Simulation summary

Task: estimate the harmonic transition-state theory on optB88-vdW//rev-vdW-DF2 result for the reaction of adsorbed H2O with adsorbed I to form adsorbed HI and adsorbed OH on the Si-terminated (112) surface of WSi2 in the tetragonal structure (remark: the same calculation in rev-vdW-DF2 missed its lab check on barriers).
Answer: log10 of the site-normalized backward rate constant in s⁻¹ at unit coverages, 300 °C 12.6

Task: estimate the transition-state theory on HSE06-D3(BJ)//r2SCAN+rVV10 result for the etch step (*Si)(*SiH)SiF2 + H2O(g) → (*SiH)SiF2(OH) + *SiH (H2O breaking the Si-Si back bond; once the site has reacted with 1 HF) on H-Si(110) surface with each top Si atom singly terminated (A_cell = 1.25 nm²) (remark: r2SCAN+rVV10 missed its lab check on barriers; a higher saddle may lie on the way).
Answer: log10(r/s⁻¹) for barrier crossing per vacant site from the gas at 1 Torr and 25 °C -9.7, log10(r/s⁻¹) for barrier crossing per vacant site from the gas at 1 Torr and 250 °C -4.7, log10(r/s⁻¹) for barrier crossing per vacant site from the gas at 1 Torr and 600 °C -1.9, log10 of the forward rate constant (s⁻¹) at 25 °C, starting from the adsorbed reactant -3.4 and log10 of the forward rate constant (s⁻¹) at 250 °C, starting from the adsorbed reactant 2.6

Task: estimate the PBEsol + Landauer transport result for the (21-31) twin boundary in hcp Os (remark: the same calculation in r2SCAN missed its lab check).
Answer: Sharvin-corrected specific resistance 1.22 fΩ m², mean electron reflectivity 60.0 % and Landauer conductance per unit area 0.4917 ×10¹⁵ S/m²

Q: What does ωB97X-D3(BJ) give for the product complex of the gas-phase ligand exchange TiCl4 + AlH(CH3)2 → TiHCl3 + Al(CH3)2Cl (singlet)?
A: The distance between the Al and Cl atoms that become bonded in the reaction is 2.29 angstrom and the MBO of the Al–Cl bond that forms in the reaction is 0.60.

Q: What does RPBE//rev-vdW-DF2 give for MoNCl2_ads + H_ads → MoNCl_ads + HCl_ads on Mo2N(001) (β phase, Mo/N-terminated) (remark: probably too high; no saddle, and the path may rise further)?
A: The energy barrier of the proposed pathway from the isolated adsorbed reactants is 2.32 eV.

Task: estimate the r2SCAN with HSE06 band edges result for B incorporated on the O sublattice in ordered Hf0.5Zr0.5O2 (space group P21) (ordered alloy structure, 2a position with a local environment of 2 Zr, 1 Hf and 1 O, site–neighbour distances averaging 2.21 Å) (remark: a charge may not be stable; the host's gap may be too narrow).
Answer: acceptor ionization energy (0/-1) 4.01 eV and (0/-1) acceptor level below the conduction band 1.69 eV

Task: estimate the optB88-vdW//rev-vdW-DF2 result for CCN(a) → CN(a) + C(a), CoSi(100), Co/Si termination (remark: not checked against measurements; the surface itself rearranges).
Answer: surface reaction energy ΔE, each adsorbate in its own cell 0.57 eV

Q: What does r2SCAN meta-GGA give for an O atom (bonded to 1 In, 1 Ga and 1 Zn; 3.21 Å from the defect) at interstitial H (charge -1; as a hydroxyl; nearest metals Zn at 2.4 Å, Ga at 2.4 Å, Zn at 2.5 Å, In at 2.7 Å and In at 2.8 Å) in glassy InGaZnO4 (remark: such values missed their lab check; a learned potential made the glass; metals trap two of the electrons, and in HSE06 such forms are almost never as stable as charge +1)?
A: The ¹⁷O C_Q is 3.34 MHz and the asymmetry parameter η of the electric field gradient tensor is 0.76.

Q: What does HSE06 on r2SCAN geometries give for an O atom (bonded to 3 In and 1 Zn; 3.82 Å from the defect) at an O vacancy holding one H (charge +1; as H on metal; the missing O was bonded to 1 In, 1 Ga and 2 Zn; nearest metals In at 1.9 Å, Zn at 2.0 Å, Zn at 2.1 Å, Ga at 2.2 Å and Ga at 3.6 Å) in amorphous phase of In-Ga-Zn-O with 2:1:1 cation stoichiometry (remark: such values missed their lab check; a learned potential made the glass)?
A: The ¹⁷O C_Q is -3.35 MHz.

Task: estimate the rev-vdW-DF2 result for breakdown of Rh(CH2CHCH2)2(CH2CHCH) already adsorbed on rhodium (211) into Rh(CH2CHCH2)2* and CH2CHCH* (remark: the saddle is mainly another motion than the bond's breaking).
Answer: transition-state Rh–C bond length for the bond being broken 2.80 angstrom, TS imaginary mode frequency with a frozen slab (absolute value) 130 cm⁻¹, net Bader charge of the adsorbate at the transition state -0.50 e and ZPE correction to the forward barrier -0.03 eV

Task: estimate the transition-state theory on r2SCAN+rVV10 result for the reaction SiMe3(OMe) → C4H11OSi* + H* (by C-H scission, with the H going to the surface's N; SiMe3(OMe) = methoxytrimethylsilane) on bare TiN(100) (1.16 nm² cell, gas at 10 Pa) (remark: this method missed its lab check on sticking probabilities; with estimated vibrations).
Answer: log10 of the frequency factor for reaction of the adsorbed molecule in s⁻¹ at 250 °C 12.5 and decadic logarithm of the rate coefficient in s⁻¹ for reaction out of the adsorbed state at 250 °C 4.1

Q: What does r2SCAN ΔSCF give for an O atom (of a hydroxyl; neighbours In at 2.16 Å (which has 6 O), In at 2.17 Å (6 O), Zn at 2.25 Å (5 O); H at 0.981 Å; 0.98 Å from the defect) at interstitial H (charge -1; as a hydroxyl; nearest metals Zn at 2.2 Å, In at 2.5 Å, In at 2.7 Å, Ga at 3.3 Å and Ga at 3.3 Å) in amorphous phase of In-Ga-Zn-O with 3:1:2 cation stoichiometry (remark: a learned potential made the glass; the structure isn't a minimum in HSE06; it may ionize in a larger cell; metals trap two of the electrons, and in HSE06 such forms are almost never as stable as charge +1; includes a lasting rearrangement of the glass; without the cell's charged background, about 0.2 eV higher per unit of positive charge)?
A: The ΔEB(O 1s) with respect to the pristine-film O average is 1.65 eV.

Task: estimate the GGA-PBEsol result for Ta5N6 (space group P63/mcm) (r2SCAN structure).
Answer: resistivity–mean free path product for transport along a, constant-λ approximation 20.9 ×10⁻¹⁶ Ω m², ρλ along the c axis at constant λ 13.4 ×10⁻¹⁶ Ω m² and product of bulk resistivity and electron mean free path ρ0λ (constant λ, conductivity averaged over directions) 17.6 ×10⁻¹⁶ Ω m²

Task: estimate the ωB97M-V//ωB97X-D3(BJ) result for the gas-phase dissociation HfI(NMe2)2⁻ → HfI(NMe2)⁻ + NMe2 (remark: not checked against measurements).
Answer: energy change on dissociation at 0 K 3.66 eV

Task: estimate the r2SCAN meta-GGA result for Ag impurity at the Σ7 (321)[-111] symmetric tilt grain boundary of face-centered cubic Cu (most compressed Cu substitutional site, solute coverage 1/0.96 nm⁻²) (remark: this method missed its lab check).
Answer: energy change on moving the solute from a substitutional site in bulk Cu to the segregation site 0.10 eV

Task: estimate the r2SCAN+rVV10 result for wurtzite Al0.67Sc0.33N with La on 16.7% of the cation sites ((0001) film at +2% biaxial strain, one quasi-random Al24Sc16La8N48 cell) (remark: the same calculation in HSE06 missed its lab check).
Answer: theoretical bandgap energy (counting any defect levels) 2.40 eV

Task: estimate the ωB97M-V/C-PCM//B3LYP-D4 with no outer waters result for the aqueous equilibrium [Ga(H2O)6]³⁺ + H2NSO3⁻ ⇌ [Ga(H2NSO3)(H2O)5]²⁺ + H2O (ligand, in any protonation state: sulfamate) (remark: the same calculation in ωB97M-V/SMD missed its lab check).
Answer: log₁₀ K_bind (25 °C) 11.8

Q: What does GGA-PBEsol give for migration of the Al interstitial in MgO (magnesium oxide) (path: the lowest for long-range travel, charge +3) (remark: not checked against measurements)?
A: The migration barrier Em is 1.11 eV, the activation volume for migration (positive when the barrier increases with pressure) is 0.1 Å³, the biaxial strain sensitivity of the activation energy for migration, (001) plane, tension positive is -1 meV/%, the min. dE_m/dε over orientations (uniaxial stress ∥ [110], tensile ε > 0) is -10 meV/% and the largest (most positive) strain coefficient of the migration energy among orientations, under uniaxial tension along [110] is 9 meV/%.

Task: estimate the RPBE//rev-vdW-DF2 result for the reaction Hf(NH2)I* → Hf(HI)(NH)* on Hf/N-terminated HfN(100) (remark: this method puts whole depositions too far uphill; the program warned about an electronic state).
Answer: surface reaction energy ΔE, each adsorbate in its own cell 2.21 eV

Q: What does HSE06-D3(BJ)//r2SCAN+rVV10 give for SiH4 adsorbed on adsorbate-free Si0.5Ge0.5(100) with p(2×2) dimer buckling (in-plane cell area 1.22 nm²) (remark: not checked against measurements; one random arrangement of the alloy)?
A: The molecular adsorption energy, E(surface + molecule) − E(surface) − E(molecule) is -0.56 eV.

Q: What does LAK + Boltzmann transport with a constant mean free path give for Sr3Sn5 (space group Cmcm) (crystal structure from r2SCAN, cell edges b, a, c in order of increasing length) (remark: not checked against measurements)?
A: The transverse ordinary magnetoresistance Δρ/ρ0 (three-axis mean, B × mean free path = 100 T·nm) is 3.5 %, the transverse ordinary magnetoresistance Δρ/ρ0 (three-axis mean, B × mean free path = 1000 T·nm) is 89 %, the longitudinal orbital MR (three-axis average, field × mean free path = 100 T nm) is 1.9 % and the longitudinal orbital MR (three-axis average, field × mean free path = 1000 T nm) is 34 %.

Q: What does r2SCAN-D4//ωB97X-D3(BJ) give for the gas-phase ion-pair dissociation e⁻ + TaHCl3 → TaHCl2⁺ + Cl⁻ + e⁻ (remark: not checked against measurements)?
A: The thermodynamic threshold energy at 0 K is 8.86 eV.

Task: estimate the r2SCAN on r2SCAN+rVV10 geometries result for the reaction Si-O + HF → Si-F + H-O of one molecule with one Si-O bond in amorphous SiOCN with 11 at.% H (Si40O40N18C10H14 model) (lowest value found among bonds of this type) (remark: the same calculation in r2SCAN+rVV10 missed its lab check on reaction energies; the glass is a bond-switching model).
Answer: ΔrE relative to the infinitely separated molecule and glass, negative if exoergic -1.29 eV

Q: What does GGA-PBEsol give for randomly distributed Si vacancies in HfSi (hafnium monosilicide) (space group Pnma) (defect-to-lattice-site ratio 6.2:100, corresponding to 12% of the silicon positions)?
A: The mass density is 10.3 g cm⁻³ and the volumetric strain with respect to the ideal crystal with an equal number of sites (error bar of at least 0.5 percentage points) is -1.6 %.

Task: estimate the HSE06 hybrid DFT result for Ir incorporated on the Zn sublattice in ZnO (zinc oxide).
Answer: zero-phonon line for hole capture in charge state +1 1.53 eV, Franck–Condon relaxation energy on hole trapping by the +1 charge state 0.98 eV, mean phonon energy of the q → q + 1 hole-capture transition with q = +1 62 meV, S (Huang–Rhys, lower bound) for h⁺ capture at q = +1 15.8 and classical barrier for nonradiative hole capture in charge state +1 0.08 eV

Q: What does harmonic transition-state theory on rev-vdW-DF2 give for the Si3H8(a) → SiH3SiH2SiH2(a) + H(a) step on the C49-TiSi2(021) slab terminated by Si (bulk cell with a < c < b) (remark: this method missed its lab check on barriers; an adsorbate has partly split; the barrier may be too low, as DFT didn't follow the whole path)?
A: The log10 of the forward rate constant in s⁻¹ at 200 °C is 11.5, the log10 of the forward rate constant in s⁻¹ at 300 °C is 11.8 and the log10 of the forward rate constant in s⁻¹ at 400 °C is 12.0.

Task: estimate the PBE0-D3(BJ)//ωB97X-D3(BJ) result for the dissociative (e,2e) ionization of gas-phase PH(OH) to OH⁺ and neutral PH (remark: not checked against measurements).
Answer: thermodynamic threshold energy at 0 K 16.69 eV

Task: estimate the a collision-limit estimate on PBE0-D3(BJ) with Lindemann falloff result for the gas-phase reaction Al(CH2CHCH2)(C2H5)2 → Al(CH2CHCH2)(C2H5) + C2H5 (remark: not checked against measurements).
Answer: log10 of the upper limit to the rate constant in s⁻¹ at 300 °C in 100 Pa of N2 -6.8

Q: What does rev-vdW-DF2 give for PF3/Mo3Si(110) adlayer system with Si termination (slab cell with a surface area of 1.35 nm²)?
A: The work function of the adsorbate-covered surface at 3.0 per nm² is 5.30 eV, the adsorbate Bader charge, averaged over the adlayer, at 3.0 adsorbates/nm² is -0.17 e, the work function of the adsorbate-covered surface at 3.7 per nm² is 5.36 eV, the adsorbate Bader charge, averaged over the adlayer, at 3.7 adsorbates/nm² is -0.16 e, the work function of the adsorbate-covered surface at 4.4 per nm² is 5.39 eV and the adsorbate Bader charge, averaged over the adlayer, at 4.4 adsorbates/nm² is -0.16 e.

Task: estimate the r2SCAN+rVV10 result for Si(nPr)Cl3 adsorbed on hydroxylated anatase TiO2(001), with 4.7 terminal OH per nm² (coverage 0.78 per nm², intact) (remark: the real surface's reconstruction is left out).
Answer: length of the shortest adsorbate-to-surface Cl-Ti bond 2.50 angstrom, length of the shortest adsorbate-to-surface Si-O bond 1.67 angstrom, minimum H-bond length, surface O-H···Cl (H···acceptor distance) 2.24 angstrom, largest Δd(Si-Cl) on adsorption 0.324 angstrom and largest Δd(Si-C) on adsorption 0.024 angstrom

Q: What does scalar-relativistic r2SCAN give for an isolated Mg⁰–Bi⁰ atom pair (spin-polarized (unrestricted), lowest state found)?
A: The ⟨S²⟩ value at R = 0.25 Å is 0.75, the ⟨S²⟩ value at R = 0.3 Å is 0.75, the ⟨S²⟩ value at R = 0.35 Å is 0.75, the ⟨S²⟩ value at R = 0.4 Å is 0.75, the ⟨S²⟩ value at R = 0.45 Å is 0.75 and the ⟨S²⟩ value at R = 0.5 Å is 0.75.

Task: estimate the r2SCAN meta-GGA result for an O atom (bonded to 5 In; to 4 In without the defect; 3.62 Å from the defect) at interstitial H (charge -1; as a hydroxyl; nearest metals In at 2.6 Å, In at 2.7 Å, In at 2.8 Å, In at 2.9 Å and In at 2.9 Å) in glassy In2O3 (remark: not checked against measurements; a learned potential made the glass; it may ionize in a larger cell; metals trap two of the electrons, and in HSE06 such forms are almost never as stable as charge +1; includes a lasting rearrangement of the glass; without the cell's charged background, about 0.2 eV higher per unit of positive charge; with the core hole its sign may differ).
Answer: initial-state ΔBE(O 1s) vs. the O mean in the defect-free film -0.15 eV and defect-induced initial-state shift in the O 1s binding energy of the same atom 0.57 eV